Simulation summary

| Compound | Space group | Theory | Theoretical direct band gap [eV] |
|---|---|---|---|
| In2Te5(II) | C2/c | HSE12 | 1.478 |